{"formula": "amorphous silica", "xc": "DFT (r2SCAN)", "remark": "a learned potential made the glass", "energy of formation [eV per atom]": -2.914}
{"formula": "a-Ga–Ge–Si–S (15 at.% Ga, 25 at.% Ge, 20 at.% Si and 40 at.% S)", "xc": "r²SCAN+D3", "remark": "a learned potential made the glass", "energy of formation [eV per atom]": -0.274}
{"formula": "amorphous As24Ge11.5Se64.5", "xc": "r²SCAN+D3", "remark": "a learned potential made the glass", "energy of formation [eV per atom]": -0.0793}
{"formula": "a-Al0.405Y0.36Si0.135Ti0.1Ox", "xc": "DFT (r2SCAN)", "remark": "a learned potential made the glass", "energy of formation [eV per atom]": -3.361}
{"formula": "a-Al0.5La0.36Si0.14Ox", "xc": "DFT (r2SCAN)", "remark": "a learned potential made the glass", "energy of formation [eV per atom]": -3.346}
{"formula": "amorphous Ge18Si10S72", "xc": "r²SCAN+D3", "remark": "a learned potential made the glass", "energy of formation [eV per atom]": -0.333}